Calculated properties

When Sr₂ZrTiO₆ [P4/mcc, tetragonal] is calculated with PW91, the volume is 13.2 Å³/atom. When WNbMo₂ [P2/m, monoclinic] is calculated with GGA-PBEsol, the volume is 15.9 Å³/atom. When Zn3SiTe [Pmmm] is calculated with MACE-MPA-0 (machine-learned potential) (remark: doubtful: it relaxed to a cell whose proportions differ from the given one's by over 8%), the volume is 22.6 Å³/atom. When HfVRe [Imma, orthorhombic] is calculated with GGA-PBEsol, the volume is 16.2 Å³/atom.